Computed values

Formula	Case	Method	Remark	In 3d BE shift vs. mean In BE of the defect-free film [eV]
amorphous InGaZnO4 (cooled at 3 K/ps)	In atom (with a share of the trapped electrons; neighbours O at 2.13, 2.16, 2.20 and 2.32 Å; nearest metal Ga at 3.11 Å; 1.41 Å from the defect) at an O vacancy (charge 0; the missing O was bonded to 3 In and 1 Zn; nearest metals In at 1.4 Å, In at 2.0 Å, In at 2.7 Å, Zn at 2.7 Å and Ga at 3.1 Å)	HSE06 ΔSCF on r2SCAN geometries	not checked against measurements; a learned potential made the glass; it may ionize in a larger cell	-0.91